Q: What does RPBE on r2SCAN+rVV10 geometries give for one Pd atom on free-standing monolayer 1H-MoTe2 with one Mo vacancy (remark: not checked against measurements; leaving the opening costs more)?
A: The energy barrier for passing through the monolayer from its lowest-energy site is 2.31 eV.